Calculated properties

We ran rev-vdW-DF2 on ordered GeSTe0.5Se0.5 (Pmc21, orthorhombic) and found that its calculated band gap is 0.00 eV.

When YRu4Si6 (I-42m, tetragonal) is calculated with PBEsol+DMFT, the largest paramagnetic-state d-shell local moment at long times is 0.055 μ_B, the maximum instantaneous local moment of a d shell is 1.418 μ_B and the quasiparticle mass enhancement factor m*/mb is 1.067.

We ran PBEsol on ordered Hf2In0.5Al0.5 (Cmmm, orthorhombic) (in the Hf4InSn lattice) and found that its near-Fermi-level density of states (DOS, window half-width ≈ 0.2 eV) is 0.856 states/eV per atom.

When CaSnS3 (Cmcm, orthorhombic) (in the SrSnS3 lattice) is calculated with r²SCAN, the bulk modulus B is 45 GPa.